First-principles data

[r²SCAN] CsLi₆TaO₆ (space group R3̄m): hole mass (in the ab plane) = 1.6 m_e, hole mass (along c) = 4.2 m_e
[r²SCAN+rVV10] NaLiPbSe2 (space group C2/m): hole mass (along b) = 0.99 m_e, hole mass (at 9° from [101]) = 1.2 m_e, hole mass (at 25° from [10−1]) = 2.4 m_e